According to r2SCAN meta-GGA, HoCoC2 (space group Amm2) has a resistivity ρa at T = 300 K of 44 micro-ohm cm, a ρb(300 K) of 70 micro-ohm cm and a c-axis resistivity at 300 K of 56 micro-ohm cm. According to r2SCAN meta-GGA, Al4RhLaSi2 (space group P4/mmm, No. 123) has a resistivity ρa at T = 300 K of 30 micro-ohm cm and a c-axis resistivity at 300 K of 47 micro-ohm cm. According to r2SCAN meta-GGA, Pd3Te2 (space group Cmcm, No. 63) has a resistivity ρa at T = 300 K of 33 micro-ohm cm, a ρb(300 K) of 72 micro-ohm cm and a c-axis resistivity at 300 K of 29 micro-ohm cm. According to PBEsol + spin-orbit coupling, YHfPd4Al2 (space group P-6m2) has a resistivity ρa at T = 300 K of 17 micro-ohm cm and a c-axis resistivity at 300 K of 38 micro-ohm cm. According to r2SCAN meta-GGA, GaSr4Si3 (space group Pmm2, No. 25) has a resistivity ρa at T = 300 K of 30 micro-ohm cm, a ρb(300 K) of 30 micro-ohm cm and a c-axis resistivity at 300 K of 1700 micro-ohm cm. According to r2SCAN meta-GGA, Ni7Ca3B2 (space group R-3m, No. 166) has a resistivity ρa at T = 300 K of 36 micro-ohm cm and a c-axis resistivity at 300 K of 14 micro-ohm cm. At the r2SCAN meta-GGA level, Sc4S3 (space group Cmmm, No. 65) shows a resistivity ρa at T = 300 K of 70 micro-ohm cm, a ρb(300 K) of 45 micro-ohm cm and a c-axis resistivity at 300 K of 38 micro-ohm cm. At the r2SCAN meta-GGA level, Pd4SrP2 (space group P4_2/mnm, No. 136) shows a resistivity ρa at T = 300 K of 63 micro-ohm cm and a c-axis resistivity at 300 K of 35 micro-ohm cm. At the r2SCAN meta-GGA level, AgBa (space group Pnma, No. 62) shows a resistivity ρa at T = 300 K of 60 micro-ohm cm, a ρb(300 K) of 41 micro-ohm cm and a c-axis resistivity at 300 K of 56 micro-ohm cm. According to PBEsol + spin-orbit coupling, Ru4Ta3Mg (space group I4/mmm, No. 139) has a resistivity ρa at T = 300 K of 39 micro-ohm cm and a c-axis resistivity at 300 K of 71 micro-ohm cm. According to r2SCAN meta-GGA, NiCoSi4 (space group R-3m, No. 166) has a resistivity ρa at T = 300 K of 6.3 micro-ohm cm and a c-axis resistivity at 300 K of 6.6 micro-ohm cm. According to PBEsol + spin-orbit coupling, IrZr2 (space group I4/mcm, No. 140) has a resistivity ρa at T = 300 K of 190 micro-ohm cm and a c-axis resistivity at 300 K of 160 micro-ohm cm. At the DFT (PBEsol) level, CuNi3 (space group Pmmm, No. 47) shows a resistivity ρa at T = 300 K of 2.3 micro-ohm cm, a ρb(300 K) of 2.4 micro-ohm cm and a c-axis resistivity at 300 K of 2.5 micro-ohm cm. At the r2SCAN meta-GGA level, CaCoSi (space group P4/nmm) shows a resistivity ρa at T = 300 K of 22 micro-ohm cm and a c-axis resistivity at 300 K of 18 micro-ohm cm. At the PBEsol + spin-orbit coupling level, Pt2Nb (space group Immm, No. 71) shows a resistivity ρa at T = 300 K of 7.6 micro-ohm cm, a ρb(300 K) of 14 micro-ohm cm and a c-axis resistivity at 300 K of 42 micro-ohm cm. At the r2SCAN meta-GGA level, Pt2DySi (space group Pnma, No. 62) shows a resistivity ρa at T = 300 K of 97 micro-ohm cm, a ρb(300 K) of 58 micro-ohm cm and a c-axis resistivity at 300 K of 60 micro-ohm cm. According to DFT (PBEsol), PdNi2 (space group I4/mmm, No. 139) has a resistivity ρa at T = 300 K of 2.7 micro-ohm cm and a c-axis resistivity at 300 K of 3.1 micro-ohm cm. According to r2SCAN meta-GGA, V2La3N6 (space group I4/mmm, No. 139) has a resistivity ρa at T = 300 K of 50 micro-ohm cm and a c-axis resistivity at 300 K of 1000 micro-ohm cm. According to r2SCAN meta-GGA, CoMoP2 (space group P6_3/mmc, No. 194) has a resistivity ρa at T = 300 K of 30 micro-ohm cm and a c-axis resistivity at 300 K of 22 micro-ohm cm. At the PBEsol + spin-orbit coupling level, B11 TiAu (space group P4/nmm) shows a resistivity ρa at T = 300 K of 14 micro-ohm cm and a c-axis resistivity at 300 K of 38 micro-ohm cm.